crystal  space group  method  remark  result
BAs:Be (N_Be = 10^18.6 cm⁻³, T_growth = 900 °C, anion share = 0.4)  -  HSE (25% exact exchange, 33% in cubic BN) defect energies in mass action  an upper limit  log10 of the number of compensating elementary charges per cm³ 12
H₂O/MgO(001) (ε = +1%)  -  PBE-D3  -  distance d to the binding site 2.22 Å; VL shift 0.15 eV
GaSb:Be (N_Be = 10^19.33 cm⁻³, T_growth = 700 °C, anion share = 1)  -  Ours   (r2SCAN)  -  log10 of the hole concentration in cm⁻³ 19.33; log10 of the number of compensating elementary charges per cm³ 15.19; solute supersaturation Δμ -0.696 eV
CsH₃Li₂O₃  P2₁/m, #11  r2SCAN meta-GGA  -  density 3.22 g/cm^3; energy relative to competing phases -22 meV atom⁻¹; E_coh 3.74 eV atom⁻¹